Simulation summary

| formula | space group | method | calculated VBM–CBM gap [eV] |
|---|---|---|---|
| Cs₃CuF₇ | P4/mbm | HSE | 0.45 |